First-principles data

Calculations on dimethylbis(methylcyclopentadienyl)hafnium adsorbed on amorphous Si3N4 surface with 4.3 NH2 nm⁻² and 4.3 NH nm⁻² (supercell area of 2.33 nm²) with r2SCAN+rVV10 (remark: one patch of a glass that a learned potential made; the slab has a lower form) yield a shortest distance from the molecule's C to the surface's H of 2.36 Å and a net Bader charge of the adsorbed molecule of 0.00 e.